compound & symmetry & case & method & remark & result \\
\hline
monoclinic Pd$_{2}$AsSe & P2$_{1}$/c & - & HSE06 & - & density of states within about 0.4 eV of the Fermi level 0.366 states/eV per atom \\
Nb6IrAu & Pm-3 & - & r²SCAN+SOC & - & density of states within about 0.4 eV of the Fermi level 0.864 states/eV per atom \\
orthorhombic SnSb$_{3}$ & Pmm2 & As substituting for Sb (next to 2 Sb and 4 Sn), on 1 of 24 sublattice sites & HSEsol & doubtful: the cells may differ in a second way, such as a distortion that only some of them made, so their differences needn't come from the stated change & density of states within about 0.4 eV of the Fermi level 0.393 states/eV per atom \\
tetragonal Pd$_{5}$Sn$_{7}$ & I4mm & - & HSE06 & - & density of states within about 0.4 eV of the Fermi level 0.296 states/eV per atom \\
monoclinic Y$_{3}$Ag$_{2}$Si$_{4}$ & C2/m & Al substituting for Si (next to 2 Ag and 1 Si), on 1 of 12 sublattice sites & PBEsol & - & density of states within about 0.4 eV of the Fermi level 0.409 states/eV per atom \\
monoclinic Ti$_{4}$RhBi$_{2}$ & C2/c & - & HSE06 & doubtful: the average over energy may be far from the value at the Fermi level itself, and can even change the other way & density of states within about 0.4 eV of the Fermi level 0.569 states/eV per atom \\
Nb2V4MoMn & Cmmm & - & r2SCAN & - & density of states within about 0.4 eV of the Fermi level 0.997 states/eV per atom; energy of mixing from Nb6MoMn and V6MoMn in the Cmmm structure 41.84 meV/atom \\
monoclinic ordered Hf$_{3.5}$Zr$_{0.5}$N$_{3}$ & Pm & - & HSE03 & - & density of states within about 0.4 eV of the Fermi level 0.277 states/eV per atom \\
TiCr2 & Fd-3m & - & LDA & - & density of states within about 0.4 eV of the Fermi level 0.678 states/eV per atom \\
monoclinic Al$_{5}$N$_{4}$As & Cm & neutral Al vacancy (next to 4 N), 30 atoms per supercell & r²SCAN+SOC & - & density of states within about 0.4 eV of the Fermi level 0.174 states/eV per atom \\
hexagonal CaPdNi$_{3}$B & P6/mmm & Al substituting for B, on 1 of 6 sublattice sites & HSE06 & - & density of states within about 0.4 eV of the Fermi level 0.286 states/eV per atom \\
D019 Ni$_{3}$Sn & - & - & HSE06 & doubtful: the average over energy may be far from the value at the Fermi level itself, and can even change the other way & density of states within about 0.4 eV of the Fermi level 0.401 states/eV per atom \\
NiCu7 & P2/m & - & LDA (VWN) & - & density of states within about 0.4 eV of the Fermi level 0.439 states/eV per atom \\
tetragonal Zr$_{2}$PbO$_{2}$ & I4/mmm & - & WC & - & density of states within about 0.4 eV of the Fermi level 0.469 states/eV per atom \\
monoclinic Sc$_{3}$SiSe$_{2}$ & C2/c & neutral Sc vacancy (site 1 of 2), 36 atoms per supercell & PBEsol & - & density of states within about 0.4 eV of the Fermi level 0.282 states/eV per atom \\
tetragonal Sr$_{3}$Nb$_{2}$O$_{7}$ & I4/mmm & neutral O vacancy (site 1 of 3), 24 atoms per supercell & LDA & - & density of states within about 0.4 eV of the Fermi level 0.427 states/eV per atom \\
cubic Ir$_{4}$Cu$_{3}$O$_{12}$ & Im-3 & Fe substituting for Ir, on 1 of 8 sublattice sites & PBEsol & - & density of states within about 0.4 eV of the Fermi level 0.669 states/eV per atom; spin polarisation near the Fermi level 6.71 %; net spin moment of the cell 6.85 μB; largest spin moment on one atom 2.929 μB \\
Ag4Al7 & P1 & Mg substituting for Ag (site 2 of 4), 1 in 12 & PBEsol & - & density of states within about 0.4 eV of the Fermi level 0.307 states/eV per atom \\
hexagonal Ti$_{4}$AgC$_{3}$ & P6$_{3}$/mmc & B substituting for C (site 2 of 2), 5.56% B doping & HSE06 & - & density of states within about 0.4 eV of the Fermi level 0.330 states/eV per atom \\
rhombohedral Co$_{3}$PtPd & R3m & neutral Pd-on-Pt antisite, 35 atoms per supercell & r2SCAN & - & density of states within about 0.4 eV of the Fermi level 0.907 states/eV per atom; spin polarisation near the Fermi level -67.65 %; net spin moment of the cell 44.55 μB; largest spin moment on one atom 2.130 μB \\
monoclinic Sb$_{8}$Se$_{3}$ & C2/m & Te substituting for Se (3-fold site), on 1 of 9 sublattice sites & LDA & - & density of states within about 0.4 eV of the Fermi level 0.180 states/eV per atom \\
CaCu4In & F-43m & Zr substituting for Ca, 1 in 4 & HISS & - & density of states within about 0.4 eV of the Fermi level 0.271 states/eV per atom \\
trigonal WAlN$_{2}$ & P3m1 & neutral W-on-Al antisite (site 1 of 2), 32 atoms per supercell & MS-PBEl & - & density of states within about 0.4 eV of the Fermi level 0.231 states/eV per atom \\
tetragonal LaCoSi$_{3}$ & I4mm & Sr substituting for La, on 1 of 5 sublattice sites & r2SCAN & - & density of states within about 0.4 eV of the Fermi level 0.337 states/eV per atom \\